Simulation summary

Compound & System & Functional & Remark & Core-level Mo 3d5/2 binding energy (from the Fermi level, calibrated to one measured line) [eV] & Core-level Mo 3d5/2 binding-energy shift (relative to the substrate's own line) [eV] \\
\hline
clean Mo(110) & surface Mo atom (bonded to 10 Mo, and to Ge of the adsorbate; level with the adsorbate-free surface's top heavy atom) beside reacted GeCl4 (split into Ge (on Mo) and 4 × Cl (on Mo)), θ = 0.89 nm⁻² & RPBE ΔSCF on r2SCAN+rVV10 geometries & its lab check passed, but had no case like this; other products may be lower & 227.62 & -0.28 \\